Simulation summary

When a Ga atom (bonded to 4 O; 3.55 Å from the defect) at an O vacancy holding two H (charge +2; as one H on metal and a hydroxyl; the missing O was bonded to 2 In and 2 Zn; nearest metals In at 2.0 Å, In at 2.2 Å, Zn at 2.2 Å, Zn at 2.3 Å and Ga at 3.4 Å) in low-density a-InGaZnO4 (ρ = 5.24 g/cm³) is calculated with DFT-r2SCAN (remark: not checked against measurements; a learned potential made the glass; without the cell's charged background, about 0.2 eV higher per unit of positive charge; with the core hole its sign may differ), the Ga 1s binding energy shift without final-state effects, relative to the Ga average in the defect-free film is 0.26 eV and the initial-state Ga 1s core-level binding energy shift relative to the same atom in the defect-free structure is 0.21 eV.